DFT results

Formula, Space group, Method, Optical reflectivity R at 450 nm [%], Optical reflectivity R at 550 nm [%], Optical reflectivity R at 633 nm [%], Optical reflectivity R at 650 nm [%]
ErCu2Ge2, I4/mmm, DFT-r2SCAN, 48, 48, 52, 53
Sc5CuAu4, P4/mmm, DFT-r2SCAN, 28, 30, 49, 51
Sc2Pt2Bi intermetallic, "P4/mbm, No. 127", DFT-r2SCAN, 53, 60, 66, 67
SrPtSn2 intermetallic, "Cmcm, No. 63", DFT-r2SCAN, 47, 46, 42, 43
strontium aluminum silicide SrAlSi, "P-6m2, No. 187", DFT-r2SCAN, 41, 38, 29, 27
Sr2Au8Bi, C2/m, DFT-r2SCAN, 55, 61, 64, 64
Ac2Ni2In, Cmmm, DFT-r2SCAN, 54, 58, 58, 58
ScNiPtGa intermetallic, "P-6m2, No. 187", DFT-r2SCAN, 43, 50, 55, 56
HfRhPdCu intermetallic, "Pmmm, No. 47", DFT-r2SCAN, 62, 61, 57, 57
lanthanum lutetium selenide La2LuSe3, "P-3m1, No. 164", r2SCAN+rVV10, 20, 30, 52, 56
WMo2Fe intermetallic, "Cmmm, No. 65", DFT-r2SCAN, 56, 58, 61, 61
RuRhPd2 intermetallic, "R3m, No. 160", DFT-r2SCAN, 71, 73, 73, 74
YRh2Ga2, P4/nmm, DFT-r2SCAN, 56, 54, 54, 55
V5W4Mo intermetallic, "P4/mmm, No. 123", DFT-r2SCAN, 56, 56, 57, 57
Ba2RhCu, R3m, r2SCAN+rVV10, 46, 45, 40, 40
LaMn2Rh3 intermetallic, "P6/mmm, No. 191", DFT-r2SCAN, 54, 56, 61, 61